Simulation summary

We ran rev-vdW-DF2 on GaSb-I (shear strain of +2.4% between the [001] and [110] directions) and found that its lowest optical phonon frequency at Γ (imaginary shown as negative) is 210.7 cm-1.
We ran MACE-MPA-0 (machine-learned potential) on V4C2SSe in P-6m2 (remark: without LO-TO splitting) and found that its top zone-centre optical mode is 437 cm-1.
When SrCa5Sb3At3 in Cm (at 6 GPa) is calculated with HSE, the theoretical E_gap is 1.35 eV.
When tetragonal Y3Fe2Zn in P4/mmm, #123 is calculated with HISS (remark: doubtful; without LO-TO splitting), the top zone-centre optical mode is 186 cm-1.